Computed values

Compound	Space group	Case	Method	Remark	Result
Ge:ZrO₂, monoclinic P21/c, with Ge on 3.12% of cation sites and uncompensated V_O on 1.56% of O sites	-	stress-free, one quasi-random Zr31GeO63 cell	r2SCAN+rVV10	-	effective coordination of Ge atoms 3.0; mean bond distance of Ge to its bonded neighbours 1.962 Å; effective coordination of Zr atoms 6.6; mean bond distance of Zr to its bonded neighbours 2.139 Å; effective coordination of O atoms 3.4; mean bond distance of O to its bonded neighbours 2.136 Å
otherwise H-terminated Si₀.₇₅Ge₀.₂₅(001)-(2×1), coherently strained to Si (−1.0% strain)	-	reaction Cl* + H* → HCl(g) (recombinative desorption) at the two atoms of one dimer (Ge-Cl and Ge-H), 2.36 nm² cell	transition-state theory on RPBE//r2SCAN+rVV10	r2SCAN+rVV10 missed its lab check on barriers; one random arrangement of the alloy; the products lie above the transition state	log10[k(400 °C)/s⁻¹] 1.6; log10[k(600 °C)/s⁻¹] 4.3; log10[k(800 °C)/s⁻¹] 6.0; log10[k(1000 °C)/s⁻¹] 7.1
TiCl₄ on the bare p(2×2)-reconstructed Ge(100) surface with buckled dimers	-	coverage 0.78 per nm², intact	RPA@PBEsol//r2SCAN+rVV10	not checked against measurements	adsorption energy, negative when adsorption is favourable -1.15 eV
the reaction H2* + Cl* → HCl* + H* on Rh(111) precovered with 4.0 Cl per nm²	-	1.01 nm² cell	rev-vdW-DF2	this method missed its lab check on clean surfaces' barriers; an adsorbed state may be short-lived; a stray imaginary mode, so a lower structure may lie near; DFT didn't follow the whole path; the top lies below the separated reactants or products	reverse activation barrier from the separately adsorbed products -0.23 eV
amorphous HfO2 with 6.7 OH per nm²	-	reaction BCl3 → BCl2* + Cl*, 1.19 nm² cell	optB88-vdW//r2SCAN+rVV10	r2SCAN+rVV10 missed its lab check on barriers; one patch of a glass that a learned potential made; other bonds change too	ETS − E(separated reactants) -1.98 eV
non-crystalline SiO₂ with 4.1 surface OH groups per square nanometer	-	reaction [C4H7O2]* + MoCl5 → Cl* + [C4H7O2]MoCl4 at a full inhibitor layer of butanoic acid (bound by nPrCOOH + OH* → C4H7O2* + H2O; 3.4 per nm²), less one molecule per cell,, 1.45 nm² cell, gas at 10 Pa	transition-state theory on r2SCAN+rVV10	not checked against measurements; one patch of a glass that a learned potential made; the slab has a lower form; with estimated vibrations	log10 A (s⁻¹), reaction from the adsorbed state, 400 °C 13.2; log k (base 10, k in s⁻¹) for the surface reaction from the adsorbed state at 400 °C -1.4
adlayer of TiCp on N/Ti-terminated TiN(100)	-	1.07 nm² cell	RPBE//rev-vdW-DF2	not checked against measurements; lies above a mixture of thinner and denser layers in rev-vdW-DF2	mean formation energy per adsorbate at 1.9 per nm², against Ti(s), CH₄(g) and H₂(g) 6.14 eV
orthorhombic barium monosilicide (BaSi)	Cmcm	r2SCAN structure, axes c < a < b	DFT-PBEsol	-	ρλ along the a axis at constant λ 76.6 ×10⁻¹⁶ Ω m²; resistivity–mean free path product for transport along b, constant-λ approximation 122 ×10⁻¹⁶ Ω m²; c-axis ρ₀λ figure of merit in the constant-mean-free-path approximation 30.0 ×10⁻¹⁶ Ω m²; ρλ (constant λ, from direction-averaged σ) 54.9 ×10⁻¹⁶ Ω m²
the aqueous oxidation of the Ge-Si bond of GeH2(SiH3)-SiH3 (a cluster model of SiGe) by Cl2	-	3 further explicit waters, etchant at 1 mol/L, one-step oxidation	r2SCAN-D4/SMD//B3LYP-D4	this method missed its lab check	Gibbs energy change ΔG for forming the prereaction complex from the separated reactants at 25 °C 29.6 kJ/mol; ΔG(separated reactants → TS, 25 °C) for concerted formation of Ge–Cl and Si–Cl and cleavage of Ge–Si and Cl–Cl 68.9 kJ/mol; ΔG(separated reactants → product complex) at 25 °C -313.8 kJ/mol
free-standing (001) slab of polar orthorhombic (Pca21) ZrO₂ with 8 cation layers	-	polar axis c, with 2 H2O taken up on each face per 27 Å² cell, faces named by its polarization as cut	one-shot HSE06 on r2SCAN+rVV10 orbitals and geometries	not checked against measurements	bulk energy of the parent phase with respect to monoclinic P21/c bulk 62.4 meV per cation
tetragonal polymorph of ZrO₂ (P42/nmc) with 12.5% of its cation sites taken by La and 12.5% by Nb	-	stress-free, one quasi-random Zr24La4Nb4O64 cell	HSE06 on r2SCAN+rVV10 geometries	not checked against measurements	calculated band gap Eg (counting any defect levels) 4.77 eV
gas-phase ion-pair formation e⁻ + CH2FCH=CH2 → CH2FCHCH⁺ (rearranged) + H⁻ + e⁻	-	parent molecule: 3-fluoropropene	PBE0-D3(BJ)//ωB97X-D3(BJ)	not checked against measurements	0 K thermochemical threshold energy 11.96 eV
substitutional Ru at the Si site 3.0 Å below the Co/Si-terminated CoSi(100) surface	-	-	rev-vdW-DF2	-	Ru height above the topmost atoms of the clean surface -2.96 Å; Ru off-centering distance 0.05 Å; d_min(Ru–Co) 2.46 Å; d_min(Ru–Si) 2.56 Å; net charge on ruthenium (Bader partitioning) -0.23 e; max. host atom displacement 0.28 Å
vacancy-compensated Ga-doped Pca2₁ Hf₀.₅Zr₀.₅O₂, Ga on 6.25% of cation sites and vacancies on 1.56% of O sites	-	stress-free, one quasi-random Hf15Zr15Ga2O63 cell, uniform polarization reversal with the polar and spacer layers swapping roles	DFT-r2SCAN	not checked against measurements	barrier height for polarization switching 41.3 meV per formula unit; energy of the polarization-reversed state with respect to the starting state, for a fixed dopant arrangement 20.6 meV per formula unit; ferroelectric polarization Ps along c, half of the total reversal 2P_s 42.9 μC/cm²
Si(100)-2×1 with the dangling bond of every dimer atom saturated by one H	-	etch step (*Si)2(*SiH)SiH + HCl(g) → (*Si)2SiHCl + *SiH2 (HCl breaking the Si-Si dimer bond; doped with P; P in place of a subsurface Si, two bonds from the site), 1.18 nm² cell	transition-state theory on RPBE//r2SCAN+rVV10	r2SCAN+rVV10 missed its lab check on barriers; a state is metallic, and so sensitive to the k-mesh; for very heavy doping, and the dopant's effect is uncertain by about 0.1 eV	log10 of the forward rate per vacant site (s⁻¹) from the gas at a reactant partial pressure of 1 Torr and 25 °C -18.6; log10 of the forward rate per vacant site (s⁻¹) from the gas at a reactant partial pressure of 1 Torr and 250 °C -8.9; log10 of the forward rate per vacant site (s⁻¹) from the gas at a reactant partial pressure of 1 Torr and 600 °C -3.6
Ca3Ni4Ga4	I-43m	r2SCAN structure	HSE06 + Boltzmann transport with a constant relaxation time	the same calculation in r2SCAN missed its lab check on Hall coefficients for a constant mean free path	295 K ordinary Hall coeff. (low field, − for electrons, + for holes) -1.67 ×10⁻¹⁰ m³/C
Mn on the Al site at the Σ3 (112)[1-10] symmetric tilt grain boundary of CsCl-type RuAl	-	1.15 solute atoms per nm²	LDA + Landauer transport	the same calculation in r2SCAN missed its lab check on pure metals' clean boundaries; what a magnetic solute adds depends strongly on the functional; the functionals differ on the solute's moment; may not be converged	segregation-induced change in GB specific resistance 0.128 fΩ m²; specific resistance 0.746 fΩ m²; mean electron reflectance 50.5 %; Landauer conductance divided by cross-sectional area 0.6764 ×10¹⁵ S/m²
β-silicon nitride	P6₃/m	complex of H at an interstitial site and a C substitutional on Si (Hᵢ–C_Si), charge -3	DFT-r2SCAN	such values missed their lab check; the frozen core may make Si's shifts 10 to 20% too large	initial-state Si 2p core-level binding energy shift relative to the pristine crystal for an atom 3.3 Å from the defect center -2.11 eV
the gas-phase dissociation Hdmae → (CH3)2NCH2CH2 + OH	-	parent molecule: 2-dimethylaminoethanol	r2SCAN-D4//ωB97X-D3(BJ)	not checked against measurements	BDE at 0 K 3.78 eV
θ-Al2O3	C2/m	Hf on Al's site next to Si on Al's site, charge -1, Cs symmetry	RPBE at r2SCAN's lattice	-	average distance between the defect Si atom and 3 neighboring O atoms 1.734 Å
Sb substitutional at the Mo site of freestanding single-layer 2H-MoSe₂	-	-	DFT-HSE06	not checked against measurements	formation energy when neutral (from solid Sb and bcc Mo) 5.12 eV
(111)-oriented SrTiO₃/LaAlO₃ perovskite superlattice	-	3 and 1 cation planes in turn, stress-free	HSE06 on r2SCAN+rVV10 geometries	not checked against measurements	ΔE vs. 0.75 SrTiO₃ (perovskite) + 0.25 LaAlO₃ (perovskite) 33.4 meV per formula unit
water-induced Si–O bond scission in aqueous Si(OH)₂F-OSiH₃ (a molecular model of SiO₂)	-	3 further explicit waters, in pure water, associative path	B3LYP-D4/C-PCM	this method missed its lab check	free energy difference at 25 °C between the two points that fix the ωB97M-V barrier (upper minus lower) 59.2 kJ/mol
aqueous conversion of [Cu(H2O)4]⁺ (tetrahedral, singlet) to [Cu(H2O)2]⁺ (linear, singlet)	-	balanced by liquid water	LC-ωPBE-D3(BJ)/SMD//B3LYP-D4 with no outer waters	not checked against measurements	standard Gibbs energy change (ΔG°, 25 °C) -6.2 kJ/mol